cubic barium chloride was studied in PBEsol, where its total magnetic moment per atom equals 0.00 μB per atom. CsO2Y in R-3m, rhombohedral was studied in r2SCAN, where its total magnetic moment per atom equals 0.00 μB per atom. Within r2SCAN, barium titanate (BaTiO3) in C2221, orthorhombic is found to have a total magnetic moment per atom of 0.00 μB per atom. AuSe2 in Pa-3, cubic was studied in r2SCAN, where its total magnetic moment per atom equals 0.00 μB per atom. S4ScTa in P2, monoclinic was studied in r²SCAN+rVV10, where its total magnetic moment per atom equals 0.00 μB per atom. Within r²SCAN+rVV10, CsSn2Te4Tl in I222, orthorhombic is found to have a total magnetic moment per atom of 0.00 μB per atom. Within r2SCAN, NaNb2RbS4 in P-3m1, trigonal is found to have a total magnetic moment per atom of 0.00 μB per atom. Ag3P2Re in P-6m2, hexagonal was studied in PBEsol, where its total magnetic moment per atom equals 0.00 μB per atom. Within r2SCAN, Zr2Pt in I4/mmm is found to have a total magnetic moment per atom of 0.00 μB per atom. GePtZn in P42/mmc, tetragonal was studied in PBEsol, where its total magnetic moment per atom equals 0.00 μB per atom. Within r2SCAN, YbPtGa2 in Cmcm is found to have a total magnetic moment per atom of 0.00 μB per atom. Within r2SCAN, Ca2GeO6Sn in Fm-3m, cubic is found to have a total magnetic moment per atom of 0.00 μB per atom. Within r2SCAN, Ba2CdPd in Amm2, orthorhombic is found to have a total magnetic moment per atom of 0.00 μB per atom. GaN2P in Cc, monoclinic was studied in HSE06, where its total magnetic moment per atom equals 0.00 μB per atom. barium tetrafluoroberyllate (BaBeF4) in I41/amd, tetragonal was studied in r²SCAN+rVV10, where its total magnetic moment per atom equals 0.00 μB per atom. Within r²SCAN+rVV10, CsGa7 in R-3m, rhombohedral is found to have a total magnetic moment per atom of 0.00 μB per atom. CdGa2Pt3 in R3m, rhombohedral was studied in r2SCAN, where its total magnetic moment per atom equals 0.00 μB per atom. C8Nb8Ti in P-31m, trigonal was studied in PBEsol, where its total magnetic moment per atom equals 0.00 μB per atom. Within r²SCAN+rVV10, HfZn3 in Pm-3m, cubic is found to have a total magnetic moment per atom of 0.00 μB per atom. CaIrSb in F-43m, cubic was studied in r2SCAN, where its total magnetic moment per atom equals 0.00 μB per atom. Ba2FHSi2 in Amm2, orthorhombic was studied in r2SCAN, where its total magnetic moment per atom equals 0.00 μB per atom. GaNaS2 in I4/mcm, tetragonal was studied in r²SCAN+rVV10, where its total magnetic moment per atom equals 0.00 μB per atom. Within r2SCAN, Th3Rh2SnSb2 in P3m1 is found to have a total magnetic moment per atom of 0.00 μB per atom. Ba2Nb3O10Rb in P4/mmm, tetragonal was studied in r2SCAN, where its total magnetic moment per atom equals 0.00 μB per atom. Within r²SCAN+rVV10, BaLiLuSe3 in Cmcm, orthorhombic is found to have a total magnetic moment per atom of 0.00 μB per atom. Within HSE06, PdPtP4 in P21/c is found to have a total magnetic moment per atom of 0.00 μB per atom. barium pyroborate (Ba2B2O5) in P-1, triclinic was studied in r²SCAN+rVV10, where its total magnetic moment per atom equals 0.00 μB per atom. Within r2SCAN, K2O12P4Pb in I-4, tetragonal is found to have a total magnetic moment per atom of 0.00 μB per atom. Within PBEsol, Al3PRh2 in P-4m2, tetragonal is found to have a total magnetic moment per atom of 0.00 μB per atom. Within r2SCAN, Na2O6SbTa in P21/m, monoclinic is found to have a total magnetic moment per atom of 0.00 μB per atom. Within r2SCAN, Cl3CuLa3 in Pm-3m, cubic is found to have a total magnetic moment per atom of 0.00 μB per atom. IMn2Sb in R-3m, rhombohedral was studied in r²SCAN+rVV10, where its total magnetic moment per atom equals 0.00 μB per atom.